First-principles data

## α-cristobalite GeO2 (P41212), (001) surface, 5.5 Å film
DFT-PBE results
avg. NN distance rNN: 1.732 Å
slab thickness between the outermost nuclei: 5.253 Å
minimum atomic pair distance r_min: 1.662 Å

## BiSbSe2Te (R3m, #160), 2D slab, N = 2 layers
PBE+D3(BJ) results
avg. NN distance rNN: 2.903 Å
height difference Δz between the highest and lowest atoms: 16.87 Å
avg. interlayer spacing: 9.646 Å